WC run on Tl2GeF6 (Fm-3m, No. 225), (110) surface, 12.0 Å slab finished: electron affinity = 2.99 eV
r²SCAN run on Pt2Cu3Al4 (P2/m), Zn substituting for Cu (next to 5 Al, 2 Cu and 3 Pt), 1 in 12 finished: cell parameter a = 5.087 Å, lattice parameter b = 4.064 Å, lattice constant c = 6.844 Å, average of the 10 shortest interatomic distances from the doping site = 2.651 Å, change in average atomic volume = 0.704 %
GGA-PBEsol run on CuCd2InS4 (I-42m, No. 121), (100) surface, 8.5 Å slab finished: specific surface energy = 0.94 J m-2
r²SCAN run on Mg4CuSe5 (Immm, No. 71) finished: cell parameter a = 3.820 Å, lattice parameter b = 5.371 Å, lattice constant c = 19.24 Å, ρ_calc = 4.675 g cm⁻³, mean nearest-neighbour (NN) spacing = 2.671 Å, avg. distance from Mg to its 6 NNs = 2.716 Å
SevenNet-l3i5 (machine-learned potential) run on Bi2Te3-type In2Te3, selenium incorporated on the tellurium sublattice (6-fold site), sublattice concentration 1/21 (remark: doubtful: it includes the strain energy of another functional's geometry) finished: substitution energy = -0.23 eV
r²SCAN run on AuAg5 (P4/mmm, No. 123) finished: mean atomic volume = 17.3 Å3/atom
r²SCAN run on Y3Zn2Ga (C2/m, No. 12) finished: bulk modulus B = 68 GPa
MACE-MPA-0 (machine-learned potential) run on Cu2NiAsS4 (I-42m, No. 121), (100) surface, 7.8 Å slab finished: specific surface energy = 0.43 J m-2
GGA-PBEsol run on Cu2CdGeSTe3 (Cm, No. 8) finished: bulk modulus B = 58 GPa
GGA-PBEsol run on YAu3Ga2 (C2/m, No. 12), (001) surface, 12.7 Å slab finished: specific surface energy = 1.19 J m-2
EAM (force field) run on WMo9 (P4/mmm), (110) surface, 6.6 Å film finished: specific surface energy = 2.20 J m-2
r2SCAN+D3(BJ) run on Hf2Ti2VSe10 (C2/m, No. 12), nanosheet, 2 layers thick finished: net magnetization = 0.09 μ_B/atom
MACE-MPA-0 (machine-learned potential) run on Sr2Pd3AgBi4 (P-4m2), neutral Sr vacancy, 30-atom cell, from the pure elements finished: formation enthalpy = 2.93 eV
GGA-PBEsol run on Cu2Sn3, (0001) film, about 8 Å thick, with Ag for the outermost Cu finished: work function = 3.95 eV
GGA-PBEsol run on MgZr2Mo (P4/mmm, No. 123), (110) surface, 9.6 Å slab finished: specific surface energy = 1.75 J m-2
HSE run on Ag8Cu (P-1, No. 2), (001) surface, 12.2 Å slab (remark: doubtful: it includes the strain energy of another functional's geometry) finished: specific surface energy = 0.92 J m-2